[DFT (r2SCAN)] amorphous InGaZnO4 of low density (4.75 g/cm³), Ga atom (bonded to 4 O at 1.82 to 1.88 Å), defect-free, quenched sample 5 (remark: such values missed their lab check; a learned potential made the glass): gallium-71 quadrupolar coupling C_Q = 15.0 MHz, EFG asymmetry parameter η = 0.87